First-principles data

When a vacancy on the Si sublattice in β-SiC (spin magnetic moments of 2 and 3 μB in charge states 0 and -1, respectively, metastable in charge state 0) is calculated with DD-r2SCAN + one-dimensional multiphonon theory with HSE06 coupling (remark: may be a broken-symmetry spin state; other routes probably dominate; such values missed their lab check badly, and real capture can be far faster), the hole-capture cross section of the -1 charge state at 300 K, direct multiphonon process is 4.5e-22 cm².